{"formula": "antimony cluster (n = 5) on a bare RuAl(110) substrate", "case": "most favorable adsorption geometry found, cluster unreacted with the surface", "xc": "RPBE", "remark": "the same calculation in r2SCAN+rVV10 missed its lab check", "binding energy per atom against isolated adatoms (positive if bound) [eV]": 0.03, "energy to detach one atom as an isolated adatom [eV]": 0.05, "binding energy per atom against free atoms (positive if bound) [eV]": 3.62, "energy to split into adsorbed clusters of 3 and 2 atoms [eV]": 0.10}